When PtRu (space group P4/mmm) (biaxial ε∥ = -1.6%, (001) plane) is calculated with DFT (LDA), the mean atomic volume is 13.6 A^3/atom.

We ran DFT-PBEsol on ZnHg₂PbTe₄ (space group Pmm2) and found that its mean atomic volume is 35.3 A^3/atom.

When Ca3SiSe (space group Imma) (-3% biaxial strain in the (001) plane) is calculated with DFT-r2SCAN, the mean atomic volume is 29.9 A^3/atom.

When YInGa2N4 (space group I-4) is calculated with SCAN, the mean atomic volume is 13.9 A^3/atom.

We ran rigid-ion Morse (force field) on TiZrBa₂O₆ (space group P4/mmm) (biaxial ε∥ = -3%, (001) plane) and found that its mean atomic volume is 13.3 A^3/atom.

When Sn₃SSeTe (space group P3m1) is calculated with DFT (LDA), the mean atomic volume is 26.7 A^3/atom.

When Br₂Cl₃F₃ (space group Cm) (biaxial ε∥ = +2.25%, (001) plane) is calculated with DFT (LDA) (remark: doubtful: it relaxed to a cell whose proportions differ from the given one's by over 8%), the mean atomic volume is 20.2 A^3/atom.

We ran DFT-PBE on ordered Ga₀.₂Al₀.₈P (space group Imm2) and found that its mean atomic volume is 20.9 A^3/atom.